First-principles data

## atomic boron incorporated interstitially just below the Si-terminated (011) facet of PtSi, axes b < a < c, 1.3 B atoms/nm², most stable site up to 2.37 Å deep
r2SCAN+rVV10 on rescaled rev-vdW-DF2 geometries results
remark: the same calculation in rev-vdW-DF2 missed its lab check on pure metals; a host atom moved far off its site
formation energy of absorbed B from gas-phase BH3 with 3/2 H2(g) as by-product (negative means exothermic): 1.07 eV

## subsurface interstitial B under the Ru(10-11) surface, 1.5 B atoms/nm², most stable site up to 2.15 Å deep
BEEF-vdW on rescaled rev-vdW-DF2 geometries results
remark: the same calculation in rev-vdW-DF2 missed its lab check on pure metals; a host atom moved far off its site
formation energy of absorbed B from gas-phase BH3 with 3/2 H2(g) as by-product (negative means exothermic): -0.67 eV
energy relative to the B adatom: 1.28 eV

## interstitial O in the W(100) subsurface, 1.2 O atoms/nm², most stable site 2.15 to 4.3 Å deep
BEEF-vdW on rescaled rev-vdW-DF2 geometries results
remark: the same calculation in rev-vdW-DF2 missed its lab check on pure metals
energy change on absorbing O from H2O(g) and releasing H2(g) (negative if energetically favourable): 3.04 eV
energy relative to the O adatom: 4.79 eV

## subsurface interstitial B under the Cu(100) surface, 1.7 B atoms/nm², most stable site up to 2.15 Å deep
rev-vdW-DF2 results
remark: this method missed its lab check on pure metals; a host atom moved far off its site; metastable, as a structure with a displaced host atom lies lower
formation energy of absorbed B from gas-phase BH3 with 3/2 H2(g) as by-product (negative means exothermic): 0.26 eV
energy relative to the B adatom: 0.36 eV